First-principles data

| Formula | Symmetry | System | Functional | Remark | γ_surf [J m⁻²] |
|---|---|---|---|---|---|
| W2IrPt | P4/mmm | (110) surface, 7.7 Å film | r2SCAN+rVV10+SOC | - | 3.6 |
| TiTa8 | I4/mmm, tetragonal | (110) surface plane, d_slab = 13.9 Å | r2SCAN+SOC | doubtful: it includes the strain energy of another functional's geometry | 2.6 |
| Mg2Pd3Zn4 | C2/m | (010) surface, 3.9 Å film | PET-OMat-S (machine-learned potential) | - | 0.9 |
| CsYMnBr6 | P312, trigonal | (11-20) surface plane, d_slab = 14.0 Å | PBEsol | - | 0.2 |
| Pb3Sn3SeTe5 | P2/m, monoclinic | (110) surface plane, d_slab = 3.9 Å | PBEsol | - | 0.5 |
| Cs3VO2S2 | Imm2, orthorhombic | (100) surface plane, d_slab = 13.0 Å | MACE-MPA-0 (machine-learned potential) | doubtful: the cells may differ in a second way, such as a distortion that only some of them made, so their differences needn't come from the stated change | 0.1 |
| Ta2MoPd | P4/mmm, tetragonal | (110) surface plane, d_slab = 11.4 Å | HSEsol | doubtful: it includes the strain energy of another functional's geometry | 2.6 |
| La4Zn2In | R-3m, rhombohedral | (10-11) surface plane, d_slab = 8.9 Å | PBEsol | - | 0.9 |
| Ba6Pd2Zn | P-31m, trigonal | (11-20) surface plane, d_slab = 11.8 Å | r2SCAN | - | 0.5 |
| HfPd2Cu | P4/mmm | (110) surface, 4.7 Å film | HSE06 | doubtful: it includes the strain energy of another functional's geometry | 1.5 |
| Mg2Zr2Zn | I4/mmm, tetragonal | (001) surface plane, d_slab = 10.3 Å | PET-OMat-S (machine-learned potential) | - | 0.7 |
| MgYAu2 | P63/mmc | (10-10) surface, 8.0 Å film | r2SCAN+SOC | doubtful: it includes the strain energy of another functional's geometry | 1.5 |
| NbRh | P2_1/m, monoclinic | (010) surface plane, d_slab = 9.1 Å | MACE-MPA-0 (machine-learned potential) | - | 2.0 |
| CoNi2Cu5 | R3m, rhombohedral | (11-20) surface plane, d_slab = 5.0 Å | r2SCAN | - | 2.1 |
| FrRbO4 | C2/m, monoclinic | (010) surface plane, d_slab = 4.3 Å | HSE06 | doubtful: it includes the strain energy of another functional's geometry | 0.2 |
| Sc4CS3 | I4/mmm, tetragonal | (100) surface plane, d_slab = 5.0 Å | HISS | doubtful: it includes the strain energy of another functional's geometry | 0.7 |
| BaIrCu | C2/m, monoclinic | (100) surface plane, d_slab = 21.2 Å | HSE06 | doubtful: it includes the strain energy of another functional's geometry | 0.5 |
| RuCo2Ag | P3m1, trigonal | (11-20) surface plane, d_slab = 5.3 Å | r2SCAN | - | 1.8 |
| Cs2PbF6 | P-3m1, trigonal | (11-20) surface plane, d_slab = 9.6 Å | HSE06 | - | 0.2 |
| Zr5Ag | P4/mmm | (101) surface, 6.1 Å film | PBEsol | - | 1.9 |
| CoPdNi2 | I-4m2, tetragonal | (100) surface plane, d_slab = 3.6 Å | rMS-RPBEl | doubtful: it includes the strain energy of another functional's geometry | 2.0 |
| AgInSn | R3m | (11-20) surface, 6.7 Å film | HSE12s | doubtful: it includes the strain energy of another functional's geometry | 0.3 |
| MgGa2Al2 | I4/mmm, tetragonal | (100) surface plane, d_slab = 4.1 Å | HSE06 | doubtful: it includes the strain energy of another functional's geometry | 0.8 |
| LaSc2NO2 | P-3m1, trigonal | (11-20) surface plane, d_slab = 8.0 Å | SevenNet-l3i5 (machine-learned potential) | - | 1.1 |